Computed values

Calculations on monoclinic NiPd₂Sn₄ (Cm) (-4.5% biaxial strain in the (010) plane) with r2SCAN+rVV10 yield a DOS within ~0.2 eV of E_F of 0.369 states/eV per atom.